{"formula": "orthorhombic SiGe", "sg": "Imm2", "case": "biaxial ε∥ = -1%, (001) plane", "xc": "PET-OMat-S (machine-learned potential)", "energy relative to the unstrained cell [meV/atom]": 1.981, "mean in-plane stress, positive in tension [GPa]": -1.367}